rVV10 predicts that Ge2ScSbSe5 [R3m] has a volume per atom of 26.2 Å^3/atom.
PBEsol+D3(BJ) gives orthorhombic Al3Zn2Mg [Cmmm] a N(E) within ~0.2 eV of E_F of 0.349 states/eV per atom.
PET-OMAD-S (machine-learned potential) predicts that rhombohedral AlIn3P3Sb [R3m] has a bulk modulus of 61 GPa.
SOGGA11-X gives monoclinic AlTlPAs [Cc] a volume per atom of 25.0 Å^3/atom.
PBEsol0+SOC predicts that triclinic AlGaCu2S3Se [P1] (lattice fixed to that of Cu2InAlS3Se) has a calculated energy gap of 2.83 eV.
PBEsol+DMFT predicts that tetragonal V2Hf2N3 [I4/mmm] has a largest long-lived d-shell local moment in the paramagnetic state of 0.473 μ_B, a max. instantaneous d moment of 1.910 μ_B and a quasiparticle mass renormalisation of 1.504.
DFT (PBEsol) predicts that hexagonal AlNaAsH [P63mc] (at 6 GPa) has a lowest optical phonon frequency at Γ (imaginary shown as negative) of 79.45 cm-1, a mean electronic dielectric constant ε_∞ of 7.016, a long-wavelength index of refraction (isotropic average) of 2.649 and an optical birefringence (extraordinary minus ordinary) of -0.437.
optPBE-vdW predicts that tetragonal AgLi2AsS4 [I-42m] has a formation energy from the elements of -0.70 eV per atom.
PET-OMat-S (machine-learned potential) predicts that orthorhombic SnPdSb2 [Cmmm] has a lowest optical phonon frequency at Γ (imaginary shown as negative) of 42.40 cm-1.
PBEsol+U gives tetragonal CoAgCuBr4 [I-4] (remark: doubtful: it includes the strain energy of another functional's geometry) an excess enthalpy over a mechanical mixture of I-42m Cu2CoBr4 and I-42m Ag2CoBr4 of -0.059 meV per atom.
r2SCAN meta-GGA gives orthorhombic Rh2YCa [Cmmm] a N(E) within ~0.4 eV of E_F of 0.390 states/eV per atom.
r2SCAN meta-GGA predicts that orthorhombic In5P4As [Imm2] has a volume per atom of 26.3 Å^3/atom.
DFT (PBEsol) gives hexagonal Ti [P6/mmm] a lowest optical phonon frequency at Γ (imaginary shown as negative) of 139.1 cm-1.
HSE06 hybrid DFT gives half-Heusler ZrNiGe [F-43m] (+3% biaxial strain in the (001) plane) a calculated E_g^dir of 1.272 eV, an energy relative to the unstrained structure of 25.72 meV per atom and an average in-plane stress (tensile positive) of 7.948 GPa.
r2SCAN meta-GGA predicts that monoclinic wolframite-type WCuO4 (+1% equibiaxial strain in (010)) (remark: not the ground state) has a magnetic moment per atom of 0.17 μB/atom.
MACE-MPA-0 (machine-learned potential) predicts that trigonal SnGe [P-3m1] has a lowest optical phonon frequency at Γ (imaginary shown as negative) of 46.79 cm-1.
HSE06 hybrid DFT predicts that L12 Mn3Ge [Pm-3m] (+1% biaxial strain in the (001) plane) has a calculated energy gap of 0.00 eV. When unstrained Mn3Ge (phase not stated) is measured, the band gap is 0 eV (a metal, no gap).
DFT (PBEsol) gives SrBaZnN2 [I4mm] a θ_D from elastic constants of 287.1 K.
HSE06 hybrid DFT gives tetragonal GaZnZr2 [P4/mmm] a calculated energy gap of 0.00 eV.
HISS predicts that TaRuCoMg [F-43m] (remark: doubtful) has a calculated E_g^dir of 0.603 eV.
r2SCAN meta-GGA predicts that hexagonal GaNiW4C2 [P-6m2] (lattice fixed to that of V4NiGaC2) has a N(E) within ~0.2 eV of E_F of 0.712 states/eV per atom.
r2SCAN meta-GGA gives rhombohedral Zr2CAs [R3m] (lattice fixed to that of Ti2CAs) an average nearest-neighbor distance ⟨d_NN⟩ of 2.291 angstrom and a mean Zr-site bond distance (CN = 3) of 2.200 angstrom.
MACE-MPA-0 (machine-learned potential) gives trigonal Zn2InNi2Ca [P-3m1] (lattice fixed to that of CaNi2AgZn2) a lowest optical phonon frequency at Γ (imaginary shown as negative) of 87.75 cm-1.
PET-MAD-S 1.6 (machine-learned potential) predicts that orthorhombic Pb4SrSe5 [Immm] has a G_VRH of 24.97 GPa, a Hill Young's modulus E_H of 63.95 GPa, a polycrystalline Poisson's ratio ν (Hill average) of 0.280, a polycrystalline P-wave velocity of 3.346 km/s, an aggregate shear-wave velocity V_S of 1.849 km/s and a θ_D from elastic constants of 197.8 K.